Simulation summary

α-In2Se3-type monolayer of AlGaSe3 (Se-Al-Se-Ga-Se from the bottom), relative to the polar form with its fourfold metal at the bottom, AbCaB form (both metals sixfold, middle anion centred), own relaxed lattice / PBEsol (remark: not checked against measurements) / energy relative to the polar form: -8.62 meV per 5-atom cell
an α-In2Se3-type monolayer of AlGaSSe2 (Se-Al-S-Ga-Se from the bottom), the polar form is the one with its fourfold metal below, in a form with sixfold metals and the middle anion centred (AbCaB), on the polar form's lattice / r2SCAN+rVV10 (remark: not checked against measurements; the polar form has no barrier to reversal) / energy relative to the polar form: 401.90 meV per 5-atom cell
monolayer GaInSeTe2 in the α-In2Se3 structure (bottom to top: Te-Ga-Se-In-Te), relative to the fourfold-metal-below polar form, a polar AbBaC stacking on its own relaxed lattice / LDA (remark: not checked against measurements; the gap closes away from the polar form, so it's sensitive to the k-mesh) / energy relative to the polar form: 24.36 meV per 5-atom cell
monolayer GaInS2Se in the α-In2Se3 structure (bottom to top: S-Ga-Se-In-S), relative to the fourfold-metal-below polar form, a polar AbBaC stacking on its own relaxed lattice / LDA (remark: not checked against measurements) / energy relative to the polar form: 0.49 meV per 5-atom cell
an α-In2Se3-type monolayer of Ga2S2Se (S-Ga-Se-Ga-S from the bottom), in a form that is polar, but stacked as AbBaC, on its own relaxed lattice / PBEsol (remark: not checked against measurements) / energy relative to the polar form: 2.45 meV per 5-atom cell
α-In2Se3-type monolayer Ga2SeTe2 (Se-Ga-Te-Ga-Te, bottom to top), AbCaB phase, octahedral–octahedral, middle anion central, in-plane lattice held at the polar value, zero at the polar form with the fourfold cation beneath / HSE06 on r2SCAN+rVV10 geometries (remark: not checked against measurements; rough, as the gap is nearly or fully closed; the polar form is unstable) / energy relative to the polar form: 408.88 meV per 5-atom cell
an α-In2Se3-type monolayer of AlGaS2Se (S-Al-Se-Ga-S from the bottom), the polar form is the one with its fourfold metal below, in a form with sixfold metals and the middle anion centred (AbCaB), on the polar form's lattice / PBEsol (remark: not checked against measurements) / energy relative to the polar form: -106.39 meV per 5-atom cell